First-principles data

Calculations on the (001) surface plane of titanium (Fm-3m) (d_slab = 12.2 Å) with MEAM (force field) yield a specific surface energy of 2.48 J m-2. Experimentally, Ti (phase not stated) has a mean surface energy of 1.7 J/m² (high temperature, printed temperature unit doubtful).
With PBEsol, we obtain for the (010) surface plane of ordered Sc0.5Ga0.5N (Pmc21) (d_slab = 17.8 Å) a specific surface energy of 1.76 J m-2.
Calculations on the (010) surface of SnGeTe2 (Cm) (4.3 Å film) with rev-vdW-DF2 (remark: doubtful: it includes the strain energy of another functional's geometry) yield a specific surface energy of 0.30 J m-2.
With PET-OMat-S (machine-learned potential), we obtain for the (001) surface plane of tricobalt boride (Pnma) (d_slab = 4.3 Å) a specific surface energy of 2.61 J m-2.
Calculations on the (001) surface plane of MoSi2-type Au2Al (d_slab = 4.4 Å) with PBEsol yield a specific surface energy of 1.33 J m-2.
With PBE, we obtain for the (11-20) surface plane of AgGaSbCl (R3m) (d_slab = 4.4 Å) a specific surface energy of 0.18 J m-2.
With PBEsol, we obtain for the (100) surface plane of silver copper sulfide (Cmcm) (d_slab = 7.8 Å) a specific surface energy of 0.31 J m-2.
With PBE, we obtain for the (010) surface of GaAl2As2Sb (Cm) (4.2 Å film) a specific surface energy of 0.47 J m-2.